Computed values

Formula & Symmetry & System & Method & Remark & Result & lab value \\
\hline
CuAlTeSe & Cc & - & DFT (r2SCAN) & - & bulk modulus 63 GPa & - \\
Ba4SiP4 & P-43n & - & an optimally tuned hybrid (PBE-based) & - & tuned share of exact exchange at short range 22.8 %; spread of the Wannier function that it's tuned on 5.71 Å² & - \\
Ca3RuInP4 & Cc & - & DFT (r2SCAN) & - & density 3.73 g/cm³; energy above competing phases 185 meV/atom; cohesive energy 4.06 eV/atom; states at Fermi level 0.45 per eV per atom & - \\
F6 Fe1 Mo1 & P2/c, monoclinic & (0 0 1)-oriented surface & r2SCAN+U & - & surface energy 0.71 J/m2 & - \\
Al2 O5 Zn2 & Pmc2$_1$, orthorhombic & - & DFT (r2SCAN) & - & magnetic moment 0.00 μB/atom & - \\
Bi2 Ir1 Te5 & C2/m, monoclinic & - & r2SCAN+rVV10 & - & density 8.46 g/cm³; energy above competing phases 53 meV/atom; cohesive energy 3.39 eV/atom; states at Fermi level 0.13 per eV per atom & - \\
SrSnN2 & R-3m & - & DFT (r2SCAN) & - & formation energy -0.41 eV/atom & - \\
Cr2 In1 Ti1 & P4$_2$/mmc, tetragonal & without spin polarization & DFT (r2SCAN) & - & density 7.35 g/cm³; cohesive energy 3.14 eV/atom; states at Fermi level 0.809 per eV per atom & - \\
LuCr4Si2 & Pnnm & double counting: fixed, bands: r2scan, kelvin: 600 & r2SCAN+DMFT at 600 K with a fixed double counting, paramagnetic & - & paramagnet's gap by DMFT 0.0 eV; mass enhancement by DMFT 1.35; electronic heat capacity coefficient γ by DMFT, per formula unit 24.2 mJ/(mol K²); paramagnet's largest lasting local moment along one axis by DMFT 0.36 μB; largest instantaneous local moment along one axis by DMFT 2.02 μB & - \\
Hg4 Se7 Th1 & C2, monoclinic & - & r2SCAN+rVV10 & - & magnetic moment 0.00 μB/atom & - \\
Sc2TaC2 & P-3m1 & - & DFT (r2SCAN) & - & density 6.79 g/cm³; energy above competing phases -56 meV/atom; cohesive energy 7.01 eV/atom; states at Fermi level 0.29 per eV per atom & - \\
VCuSi & Pmma & - & DFT (r2SCAN) & - & density 6.25 g/cm³; energy above competing phases 100 meV/atom; cohesive energy 4.69 eV/atom; states at Fermi level 0.49 per eV per atom & - \\
Ba1 Se4 V1 & R$\bar{3}$c, rhombohedral & - & DFT (r2SCAN) & - & formation energy -1.24 eV/atom & - \\
Ru2VO7 & P2/c & - & r2SCAN+rVV10 & - & formation energy -1.61 eV/atom & - \\
Ba2 K7 Se15 Ta3 & P2$_1$, monoclinic & - & hybrid DFT (HSE06) & - & calculated least direct gap 0.68 eV; calculated band gap with spin-orbit coupling 0.48 eV & - \\
InTiWN2 & P3m1 & - & DFT (r2SCAN) & the magnetic order is undecided & magnetic moment 0.00 μB/atom & - \\
K2O & P63/mmc & - & DFT (r2SCAN) & - & density 2.70 g/cm³; energy above competing phases 113 meV/atom; cohesive energy 2.57 eV/atom & K2O (Fm-3m): cohesive energy 2.72 eV per atom (heats of formation); K2O (cubic, Fm-3m): density 2.35 g/cm³ (298 K) \\
O7 V2 W1 & P2$_1$, monoclinic & - & r2SCAN+U+rVV10 & - & calculated least direct gap 0.77 eV & - \\
KIn3 & I-4m2 & - & DFT (r2SCAN) & - & density 4.63 g/cm³; energy above competing phases 50 meV/atom; cohesive energy 2.22 eV/atom & - \\
Cu2FeF6 & P21/c & - & r2SCAN+U & - & volume 11.7 Å³/atom & - \\
Ga1 Sn1 Ti1 & Pmmm, orthorhombic & - & DFT (r2SCAN) & - & formation energy -0.23 eV/atom & - \\
alpha-B$_2$O$_3$ & - & - & diffusion Monte Carlo on cohesion (with LDA's fixed nodes, against r2SCAN) & - & correction by diffusion Monte Carlo to the cohesive energy 0.02 eV per atom & - \\
Ag2 Hg1 Sn1 Te4 & I$\bar{4}$2m, tetragonal & - & r2SCAN+rVV10 & - & density 6.51 g/cm³; energy above competing phases 20 meV/atom; cohesive energy 2.71 eV/atom; states at Fermi level 0.01 per eV per atom & - \\
O3 W1 & P6$_3$, hexagonal & - & DFT (r2SCAN) & - & magnetic moment 0.00 μB/atom & - \\
ErFeZn2 & P4/nmm & - & DFT (r2SCAN) & 4f moments left out & largest atomic moment 2.36 μB; magnetisation 0.31 T; size of the spin polarisation at Fermi level 27 %; lead of parallel spins over the best other order 10 meV per magnetic atom & - \\
Cs2 Sb2 Si1 & Ibam, orthorhombic & - & the RPA on formation and cohesion (on r2SCAN's orbitals) & - & formation energy by the RPA -0.43 eV per atom & - \\
Al1 F1 & I4mm, tetragonal & - & DFT (r2SCAN) & - & formation energy -2.22 eV/atom & - \\
Cr6 Ga4 Pd1 & I4/mmm, tetragonal & - & DFT (r2SCAN) & - & density 7.69 g/cm³; energy above competing phases 43 meV/atom; cohesive energy 3.46 eV/atom; states at Fermi level 0.36 per eV per atom & - \\
BeCdSn2As2 & P63mc & - & r2SCAN+rVV10 & - & volume 26.5 Å³/atom & - \\
C15 ScNi$_2$ & - & (1 1 0)-oriented surface, without spin polarization & DFT (r2SCAN) & - & surface energy 2.12 J/m2 & - \\
Al1 Be1 Rh2 & P4/mmm, tetragonal & (1 1 0)-oriented surface & DFT (r2SCAN) & - & surface energy 2.40 J/m2 & - \\
Li1 O3 V2 & C2/m, monoclinic & - & r2SCAN+U & - & largest atomic moment 1.82 μB; magnetisation 0.00 T; size of the spin polarisation at Fermi level 0.00 %; lead of parallel spins over the best other order -149 meV per magnetic atom & - \\